Computed values

ScIn₂AlN₄ (11-20) surface (No. 160), slab thickness = 7.9 Å; WC; work function Φ: 4.17 eV